DFT results

[HSE06+D3] niobium trisulfide-I, sheet, 1-layer slab: ⟨dNN⟩ = 2.230 angstrom, thickness excluding van der Waals radii = 6.185 angstrom, cell parameter a = 4.959 angstrom, lattice parameter b = 6.679 angstrom
[PBEsol] Mn4GaAl, (100) film, ~8 Å thick ({110} of the parent tetragonal lattice), outermost Al replaced by In (remark: doubtful): ⟨dNN⟩ = 2.339 angstrom, thickness excluding van der Waals radii = 7.066 angstrom, minimum distance d_min from a substitution site to any atom in the rest of the slab = 2.767 angstrom
[rVV10] CdSbI (space group P21/m), sheet, 2-layer: ⟨dNN⟩ = 2.856 angstrom, thickness excluding van der Waals radii = 19.05 angstrom, average layer-to-layer distance = 10.71 angstrom
[HSE06] MgZnS2 (11-20) surface (space group P3m1), 9.7 Å thick film: ⟨dNN⟩ = 2.334 angstrom, slab thickness between the outermost nuclei = 8.190 angstrom, shortest interatomic contact = 2.250 angstrom
[PBEsol] CoPdNi2 (100) surface (space group I-4m2), 7.1 Å thick film: ⟨dNN⟩ = 2.445 angstrom, slab thickness between the outermost nuclei = 5.564 angstrom, shortest interatomic contact = 2.395 angstrom
[HSE06] LaAgSeTe (11-20) surface (space group R-3m), 9.5 Å thick film: ⟨dNN⟩ = 2.823 angstrom, slab thickness between the outermost nuclei = 7.777 angstrom, shortest interatomic contact = 2.766 angstrom
[r2SCAN] BaCaAg2Zn2 (11-20) surface (space group P-3m1), 9.3 Å thick film: ⟨dNN⟩ = 2.840 angstrom, slab thickness between the outermost nuclei = 7.130 angstrom, shortest interatomic contact = 2.611 angstrom
[HSE06] rubidium hexafluororuthenate(V) (space group R-3m), (11-20) face, 11.7 Å thick film: ⟨dNN⟩ = 1.994 angstrom, slab thickness between the outermost nuclei = 10.52 angstrom, shortest interatomic contact = 1.841 angstrom
[HSE06] strontium stannate (110) surface (space group Cmcm), 12.2 Å thick film: ⟨dNN⟩ = 2.117 angstrom, slab thickness between the outermost nuclei = 11.77 angstrom, shortest interatomic contact = 1.944 angstrom
[PBEsol] Fe3Ir, (100) film, about 8 Å thick ({0001} on the underlying hexagonal axes), with Mn for the outermost Fe (remark: doubtful): ⟨dNN⟩ = 2.465 angstrom, thickness excluding van der Waals radii = 6.049 angstrom, minimum distance d_min from a substitution site to any atom in the rest of the slab = 2.447 angstrom
[r2SCAN] AlGeP (11-20) surface (space group P3m1), 5.9 Å thick film: ⟨dNN⟩ = 2.349 angstrom, slab thickness between the outermost nuclei = 4.652 angstrom, shortest interatomic contact = 2.297 angstrom
[r2SCAN] SrMgAgSn2 (100) surface (space group I-4m2), 11.5 Å thick film: ⟨dNN⟩ = 2.931 angstrom, slab thickness between the outermost nuclei = 10.04 angstrom, shortest interatomic contact = 2.776 angstrom
[r2SCAN] TaNbO5 (010) surface (space group P21/m), 3.8 Å thick film: ⟨dNN⟩ = 1.850 angstrom, slab thickness between the outermost nuclei = 2.240 angstrom, shortest interatomic contact = 1.807 angstrom
[r2SCAN] NiWP2 (10-10) surface (space group P63/mmc), 11.5 Å thick film: ⟨dNN⟩ = 2.309 angstrom, slab thickness between the outermost nuclei = 10.71 angstrom, shortest interatomic contact = 2.204 angstrom
[r2SCAN] YScN2 (space group C2/m), (010) surface, 14.9 Å film: ⟨dNN⟩ = 2.229 angstrom, slab thickness between the outermost nuclei = 13.41 angstrom, shortest interatomic contact = 2.107 angstrom
[PBEsol] Ta4Cr, (100) film, thickness ≈ 7 Å, indexed as {210} in the underlying cubic cell, V substituted for the outermost Ta: ⟨dNN⟩ = 2.573 angstrom, thickness excluding van der Waals radii = 5.887 angstrom, minimum distance d_min from a substitution site to any atom in the rest of the slab = 2.554 angstrom
[r2SCAN+D3(BJ)] TiVSn2S8 (space group P2/m), sheet, 2-layer: ⟨dNN⟩ = 2.397 angstrom, thickness excluding van der Waals radii = 8.644 angstrom, average layer-to-layer distance = 5.755 angstrom
[PBEsol] Ru2Co3Ni (11-20) surface (space group P3m1), 6.5 Å thick film: ⟨dNN⟩ = 2.392 angstrom, slab thickness between the outermost nuclei = 5.178 angstrom, shortest interatomic contact = 2.323 angstrom
[r2SCAN] Mg5ZnGa6 (space group Immm), (001) surface, 6.3 Å film: ⟨dNN⟩ = 2.849 angstrom, slab thickness between the outermost nuclei = 4.378 angstrom, shortest interatomic contact = 2.771 angstrom
[r2SCAN] Pd3AuSn6 (11-20) surface (space group R-3m), 8.8 Å thick film: ⟨dNN⟩ = 2.710 angstrom, slab thickness between the outermost nuclei = 6.985 angstrom, shortest interatomic contact = 2.615 angstrom
[PBEsol] La8CuSn2 (010) surface (space group P-1), 12.9 Å thick film: ⟨dNN⟩ = 3.054 angstrom, slab thickness between the outermost nuclei = 11.40 angstrom, shortest interatomic contact = 2.793 angstrom
[HSE06] Y2ScN3 (010) surface (space group Immm), 9.5 Å thick film: ⟨dNN⟩ = 2.278 angstrom, slab thickness between the outermost nuclei = 7.134 angstrom, shortest interatomic contact = 2.176 angstrom
[r2SCAN] ZrNiGe (space group P63mc), (11-20) surface, 4.1 Å film: ⟨dNN⟩ = 2.518 angstrom, slab thickness between the outermost nuclei = 2.558 angstrom, shortest interatomic contact = 2.501 angstrom
[r2SCAN] ZrNbGa (100) surface (space group P4/nmm), 7.6 Å thick film: ⟨dNN⟩ = 2.734 angstrom, slab thickness between the outermost nuclei = 5.821 angstrom, shortest interatomic contact = 2.691 angstrom